NO adsorbed on PF3-precovered Rh(111) with 3.0 PF3 per nm², 1.01 nm² cell | optB88-vdW//rev-vdW-DF2 (remark: the same calculation in rev-vdW-DF2 missed its lab check on clean surfaces) | energy of adsorption (negative = exothermic) -2.60 eV | shift in adsorption energy vs. the clean surface (positive if weaker) 0.00 eV
cation-codoped polar orthorhombic HfO2 containing Y (6.25% of cation sites) and Ta (6.25% of cation sites), (001) film at -2% biaxial strain, one quasi-random Hf28Y2Ta2O64 cell, uniform polarization reversal with oxygen crossing the cation planes, through Pbcm | r2SCAN (remark: not checked against measurements) | ΔEsw (switching barrier) 152.7 meV per formula unit | end-point energy difference of the switching path (final minus initial) at fixed dopant arrangement 0.2 meV per formula unit | switched charge density along c divided by two (Ps) 67.9 μC/cm2
monoclinic hafnium oxide, substitutional Ba on the Hf site adjacent to substitutional C on the O site, charge +1, spin 1/2, on the O site with 3 Hf at a mean 2.08 Å, about C1 symmetry, nucleus: C with 2 O at 1.40 to 1.42 Å and 2 Hf at 2.37 to 2.46 Å, part of the defect and with the most spin | HSE06 (remark: this charge is never the stable one) | principal ¹³C hyperfine coupling constant of smallest magnitude 39.1 MHz | ¹³C hyperfine tensor eigenvalue with the second-largest absolute value 41.2 MHz | largest-magnitude principal value of the ¹³C hyperfine tensor 245 MHz | core polarisation term of the ¹³C isotropic HFCC -76.9 MHz
surface reaction (CH3)2NNH2* → N(CH3)2* + NH2* on the (111) facet of Ir precovered with 3.1 acac nm⁻², 1.61 nm² cell, acac: acetylacetonate | harmonic transition-state theory on rev-vdW-DF2 (remark: this method missed its lab check on clean surfaces' barriers; the layer has a lower arrangement that the search missed; the layer rearranges into a higher form than its reference, and a lower one may exist; the search may have missed a lower arrangement of the layer; may be too fast, as any rise to the separated fragments isn't counted) | log₁₀ of the forward rate constant kf (s⁻¹) at 200 °C 8.2 | log₁₀ of the forward rate constant kf (s⁻¹) at 300 °C 8.5 | log₁₀ of the forward rate constant kf (s⁻¹) at 400 °C 8.8
SiHCl3* ⟶ SiCl3* + H* on a 5.1 nm⁻² F-precovered, Si-terminated IrSi(011) surface (b < a < c), 1.57 nm² cell | harmonic transition-state theory on r2SCAN+rVV10//rev-vdW-DF2 (remark: the same calculation in rev-vdW-DF2 missed its lab check on clean surfaces' barriers; may be too fast, as any rise to the separated fragments isn't counted) | log₁₀ of the forward rate constant kf (s⁻¹) at 200 °C 8.5 | log₁₀ of the forward rate constant kf (s⁻¹) at 300 °C 9.1 | log₁₀ of the forward rate constant kf (s⁻¹) at 400 °C 9.6
melt-quenched amorphous InGaZnO4 (quench rate 3 K/ps), Ga atom (bonded to 4 O; to 5 O without the defect; 2.41 Å from the defect) at interstitial H (charge +1; as a hydroxyl; nearest metals Ga at 2.4 Å, Zn at 2.5 Å, In at 2.6 Å, In at 3.1 Å and Zn at 3.1 Å) | r2SCAN (remark: not checked against measurements; a learned potential made the glass; without the cell's charged background, about 0.2 eV higher per unit of positive charge; with the core hole its sign may differ) | initial-state chemical shift of the Ga 1s binding energy from its mean in the defect-free film 0.28 eV | initial-state contribution to the Ga 1s binding energy shift, referenced to the same atom with no defect present 0.39 eV
HZO (space group Pc, #7), substitutional F on the O site adjacent to substitutional Ta on the Hf site, polar orthorhombic phase, Hf and Zr in alternate (001) planes, charge -2, on the O site with 2 Hf at 2.13 to 2.25 Å and 2 Zr at 2.13 to 2.26 Å, atom: Ta with 6 O at 2.02 to 2.60 Å and 1 Zr at 2.93 Å, part of the defect | r2SCAN | net Bader charge on Ta in the ground state 1.65 e
mixed H/Cl-terminated Ge(110), made from the one-H-per-top-Ge-atom surface by replacing 8.8 H per nm² with Cl, removal of one surface atom as GeCl(g), 1.36 nm² cell | rev-vdW-DF2//r2SCAN+rVV10 (remark: not checked against measurements; an upper bound) | energy of removal at the most favourable site found, using surface ligands where any are needed 2.79 eV